Q: What does r2SCAN+U give for Mn$_3$Fe(PO$_4$)$_4$ [Cm, No. 8]?
A: The number of electrons in occupied 3d states per Mn atom is 4.9, the normalized first moment of the occupied Mn 3d projected density of states about the VBM is -3.41 eV, the number of electrons in occupied 3d states per Fe atom is 5.6, the normalized first moment of the occupied Fe 3d projected density of states about the VBM is -6.03 eV, the number of electrons in occupied 3p states per P atom is 1.0 and the normalized first moment of the occupied P 3p projected density of states about the VBM is -5.58 eV.

Task: estimate the r2SCAN result for CaUV$_2$O$_9$ [Pmn2$_1$, No. 31].
Answer: number of electrons in occupied 2p states per O atom 4.7 and normalized first moment of the occupied O 2p projected density of states about the VBM -2.02 eV

Q: What does r2SCAN give for Ca6Ge2ON [Fm-3m]?
A: The number of electrons in occupied 2p states per N atom is 4.9 and the nitrogen 2p band centre (filled states only, Fermi level at zero) is -1.62 eV.

Task: estimate the r2SCAN result for Zn$_6$Ga$_8$Sn [R-3, No. 148].
Answer: number of electrons in occupied 5s states per Sn atom 1.6, tin 5s band centre (filled states only, Fermi level at zero) -6.26 eV, number of electrons in occupied 5p states per Sn atom 2.2 and tin 5p band centre (filled states only, Fermi level at zero) -3.21 eV